DFT results

Q: What does rev-vdW-DF2 give for Mo2SSe3 (space group P3m1)?
A: The theoretical band gap is 0.66 eV.